Formula & Symmetry & Functional & Result \\
\hline
Th$_2$Li$_3$KSe$_6$ & C2/m & r²SCAN+rVV10 & b-axis hole effective mass 1.1 m_0; hole eff. mass (c direction) 1.5 m_0; effective mass of holes normal to the (100) plane 15 m_0 \\
Ag$_2$YBa & P4/mmm & r²SCAN & ε$_2$ at 0.5 eV excluding the intraband (Drude) term 64; ε$_2$ at 0.75 eV excluding the intraband (Drude) term 30; ε$_2$ at 1 eV excluding the intraband (Drude) term 16; ε$_2$ at 1.25 eV excluding the intraband (Drude) term 9.2; ε$_2$ at 1.5 eV excluding the intraband (Drude) term 4.9; ε$_2$ at 2 eV excluding the intraband (Drude) term 6.0 \\
Mo$_2$TaTi & Fm$\bar{3}$m & r²SCAN & d$_{NN}$(Ta–Mo) 2.76 angstrom; d$_{NN}$(Ti–Mo) 2.76 angstrom \\
Na$_2$PdSe$_2$O$_6$ & C2/m & r²SCAN & electron band mass 2.80 m_0 \\